{"compound": "BeGa2O4", "space_group": "R-3", "system": "(13-41) surface", "method": "DFT (r2SCAN)", "surface formation energy [J m⁻²]": 1.47}
{"compound": "trigonal Cu7Se4", "space_group": "P-3m1", "method": "PET-MAD corrected by r2SCAN, by classical dynamics", "remark": "from a line fitted to a curved Arrhenius plot", "Arrhenius barrier E_act for Cu diffusion in the ideal crystal, by MD with a DFT-corrected force field [eV]": 0.33}
{"compound": "trigonal TiTa6V12WS38", "space_group": "P-3", "method": "DFT (r2SCAN)", "volume [A^3/atom]": 19.4}
{"compound": "cubic FeZr4Ru3Te4", "space_group": "P-43m", "method": "hybrid DFT (HSE06)", "computed bandgap [eV]": 1.68}